Simulation summary

ordered W₁.₅Mo₁.₅Ni (P4mm) was studied in LDA, where its atomic volume equals 14.0 Å^3/atom.
Within PET-OMat-S (machine-learned potential), Ru3CoCu6Al2 (Cm) is found to have a GH of 37.38 GPa, a Hill-averaged Young's modulus of 104.5 GPa, a polycrystalline Poisson's ratio ν (Hill average) of 0.397, a vL (polycrystal) of 5.016 km s⁻¹, a polycrystalline transverse sound velocity of 2.073 km s⁻¹ and a Debye temperature derived from elastic moduli of 299.4 K.
Within SevenNet-l3i5+D3(BJ) (machine-learned potential), NaMgYI₆ (P312) (cell parameters taken from NaMgBiI₆) is found to have a second-order elastic constant C44 of 6.71 GPa, a polycrystalline Poisson's ratio ν (Hill average) of 0.328, a vL (polycrystal) of 2.575 km s⁻¹, a polycrystalline transverse sound velocity of 1.302 km s⁻¹ and a Debye temperature derived from elastic moduli of 129.3 K.
Pb₂HgO₂Cl₂ (C2/m) was studied in PBEsol, where its hole eff. mass (directional harmonic avg.) equals 0.997 m_0.
Pu2SOBr2 (P-4m2) was studied in HSE06, where its atomic volume equals 24.3 Å^3/atom.
Hf₃Co₃Cu₄ (P3m1) was studied in PET-OMat-S (machine-learned potential) (remark: without LO-TO splitting), where its highest Γ-point phonon frequency equals 255 cm-1.
InSe (Pm-3m) (on the lattice of InTe) was studied in HSE06, where its electronic DOS in a window of about ±0.2 eV centered on the Fermi energy equals 0.465 states/eV per atom and its ⟨vF⟩ equals 6.938 10⁵ m/s.
Within PET-OMat-S (machine-learned potential), Ga₆NAs₅ (P3m1) is found to have a formation energy from the elements of -0.20 eV per atom.